Calculated properties

Formula & Space group & Case & Functional & Remark & Result \\
\hline
Zn$_3$MgSTe$_3$ & No. 6 & - & PBEsol & - & mean atomic volume 26.7 Å³/atom \\
CrMoB2 & Amm2 & - & PBEsol & - & mean atomic volume 9.2 Å³/atom \\
cesium lithium cadmium telluride (CsLiCdTe$_2$) & No. 119 & - & optB88-vdW & - & hole eff. mass (directional harmonic avg.) 0.469 m₀ \\
CuAl2-type In$_2$Ag & - & - & r²SCAN & doubtful & D(E) averaged from about 0.4 eV below to about 0.4 eV above E$_F$ 0.345 states/eV per atom \\
YBaP$_2$O$_8$ & No. 164 & - & r2SCAN+SOC & - & D(E) averaged from about 0.4 eV below to about 0.4 eV above E$_F$ 0.767 states/eV per atom \\
PaP2 & P4/nmm & neutral Pa vacancy, 24-atom cell, P-rich & MACE-MPA-0 (machine-learned potential) & - & ΔE$_f$ 1.96 eV \\
Sr2NiCuP2 & P-6m2 & (11-20) surface, 7.9 Å film & PBEsol & - & surface energy per unit area 1.13 J m-2 \\
WNbS$_2$Te$_2$ & - & point defect P$_\text{S}$ (next to 2 Nb and 1 W) in a sheet, 1/12 substitution & HSE06 & doubtful: the cells may differ in a second way, such as a distortion that only some of them made, so their differences needn't come from the stated change & work function φ 5.02 eV \\
lutetium stannate & No. 227 & point defect Ca$_\text{Lu}$, 1/8 substitution & PBEsol & doubtful: the moment doesn't fit the electron count, so bands are partly filled on this k-mesh & total spin magnetic moment of the cell 0.638 μ_B; maximum local spin moment 0.035 μ_B \\
CdCu$_2$GeSe$_2$Te$_2$ & No. 42 & - & r²SCAN & - & lattice constant a 8.446 Å; unit-cell parameter b 8.491 Å; cell parameter along the c axis 11.52 Å \\
FeCoNi3 & Cmcm & (001) surface, 3.5 Å film & HISS & doubtful: the cells may be in different spin or electronic states, so their differences needn't come from the stated change & magnetic moment per atom 1.59 μB per atom \\
titanium niobium silicide (TiNbSi$_4$) & No. 22 & (110)-oriented surface, thickness t = 8.3 Å & PBEsol & - & D(E) averaged from about 0.2 eV below to about 0.2 eV above E$_F$ 0.485 states/eV per atom \\
Sc2TiZnN & P4/mmm & - & WC & - & D(E) averaged from about 0.4 eV below to about 0.4 eV above E$_F$ 0.604 states/eV per atom \\
Rb$_2$Cs$_2$OAt$_2$(100) surface & No. 139 & thickness t = 8.5 Å & PBEsol & - & E$_{vac}$ − E$_{VBM}$ 2.74 eV \\
hafnium zirconium nitride (HfZr$_5$N$_5$) & No. 2 & point defect Nb$_\text{Zr}$ (site 3 of 3), 1/15 substitution & r²SCAN & - & substitutional energy 1.20 eV \\
Mn4Ga4AlIn3 & Imm2 & - & r²SCAN & not the ground state & magnetic moment per atom 1.04 μB per atom \\
calcium zinc oxide (Ca$_5$ZnO$_6$) & No. 12 & point defect Na$_\text{Ca}$ (site 3 of 3), 1/20 substitution & MACE-MPA-0 (machine-learned potential) & - & substitutional energy 3.18 eV \\
Ti7Co6 & R-3m & neutral O interstitial, 52-atom cell, Co-rich & r2SCAN+rVV10 & - & ΔE$_f$ -2.89 eV \\
strontium tantalum aluminum oxide (Sr$_3$TaAl$_2$O$_9$) & No. 164 & - & TM & - & D(E) averaged from about 0.4 eV below to about 0.4 eV above E$_F$ 0.344 states/eV per atom \\
Cd$_2$MgSTe$_2$(010) surface & No. 8 & thickness t = 8.8 Å & HSE06 & - & calculated band-gap energy 2.75 eV \\
SnHg$_2$SiAs$_4$(100) surface & No. 82 & thickness t = 9.0 Å & HSE06 & - & E$_{vac}$ − E$_{VBM}$ 5.22 eV \\
intermetallic CaZn$_2$Bi$_2$(10$\bar{1}$1) surface & No. 164 & thickness t = 3.5 Å & r2SCAN+SOC & - & E$_{vac}$ − E$_{CBM}$ 3.44 eV \\
Zr2Ru12Si7 & P-6 & neutral Ru vacancy (5-fold site), 42-atom cell & HSE06 & - & D(E) averaged from about 0.4 eV below to about 0.4 eV above E$_F$ 0.532 states/eV per atom \\
strontium palladium zinc germanide (SrPdZnGe$_2$) & No. 119 & - & MACE-MPA-0 (machine-learned potential) & - & bulk modulus 66 GPa \\
intermetallic MoIr$_8$ & No. 139 & - & PET-MAD-S 1.6 (machine-learned potential) & - & G$_H$ 189.1 GPa; VRH-averaged elastic modulus E 460.6 GPa; elastic stiffness c11 532.3 GPa; elastic stiffness c12 113.0 GPa; elastic stiffness c13 170.3 GPa; elastic stiffness c33 480.2 GPa \\
intermetallic MnFe$_5$Co$_6$ & No. 71 & point defect Mn$_\text{Co}^{0}$ (next to 6 Fe and 2 Mn), 24-atom host supercell, chemical potentials taken from the elemental phases & r2SCAN+rVV10 & doubtful: it includes the strain energy of another functional's geometry & ΔE$_f$ 1.16 eV \\
Zr3Nb2CN4 & Cm & Hf substituting for Nb (next to 3 C and 3 N), 1 in 6 & PET-OMAD-S (machine-learned potential) & - & substitutional energy -1.20 eV \\
nickel(0001) surface & No. 166 & thickness t = 12.0 Å & PBEsol & - & mean nearest-neighbour (NN) spacing 2.433 Å; film thickness (nucleus to nucleus) 9.962 Å; shortest interatomic distance d$_{min}$ 2.426 Å \\
Ge$_5$S$_2$Se$_2$Te(010) surface & No. 8 & thickness t = 7.8 Å & LDA & doubtful: it includes the strain energy of another functional's geometry & surface energy per unit area 0.40 J m-2 \\
Zn$_4$SeTe$_3$ & No. 25 & point defect V$_\text{Te}^{0}$ (site 1 of 2), 32-atom supercell & DD-RSH-CAM & - & calculated widest band gap in the vicinity of the Fermi level 2.302 eV; calculated E$_{gap}$ (HOMO-LUMO) 2.302 eV \\
BaSr & Fd-3m & (311) surface, 11.5 Å film & r²SCAN & - & work function φ 2.40 eV \\
CoAsO$_4$ & No. 12 & - & rVV10+U & - & conduction-band effective mass 1.06 m₀ \\